Calculations on InAl2GaP2Bi2 (Amm2) with r2SCAN+D4 (remark: doubtful: it includes the strain energy of another functional's geometry) yield a formation energy referenced to the Amm2 phases of InGa₃P₂Bi₂ and InAl₃P₂Bi₂ of 1.552 meV per atom.